DFT results

| compound | space group | case | method | remark | ω_max(Γ) [cm^-1] |
|---|---|---|---|---|---|
| CsTlO2 | R-3m | -1.5% biaxial strain in the (0001) plane | LDA | without LO-TO splitting | 428 |
| Sr4MgCdP2As2 | Pm | - | HSE06 | without LO-TO splitting | 325 |
| AsP3 | R3 | - | r2SCAN | without LO-TO splitting | 410 |
| KSrRhH6 | F-43m | biaxial ε∥ = +3%, (110) plane | PBEsol | without LO-TO splitting | 1875 |
| Ga4AlAs3N2 | C2 | at a pressure of 16 GPa | r2SCAN | without LO-TO splitting | 713 |
| AuAgCl6 | R-3 | biaxial ε∥ = -1.5%, (0001) plane | CHGNet 0.3.0 (machine-learned potential) | without LO-TO splitting | 203 |
| VIrSi | F-43m | - | PET-OMat-S (machine-learned potential) | without LO-TO splitting | 310 |
| Ba2GaBiO6 | Fm-3m | - | r2SCAN | without LO-TO splitting | 673 |
| MoSi2-type Ti2Pd | I4/mmm | -0.75% biaxial strain in the (110) plane | r2SCAN | without LO-TO splitting | 323 |
| zinc blende CoN | - | - | LDA | without LO-TO splitting | 667 |
| InSbS3 | Cmc2_1 | -2.4% [010] uniaxial strain | HSE06+D3(BJ) | without LO-TO splitting | 333 |
| Ge2BiSbSe5 | Cm | -0.5% [100] uniaxial strain | PBEsol | without LO-TO splitting | 185 |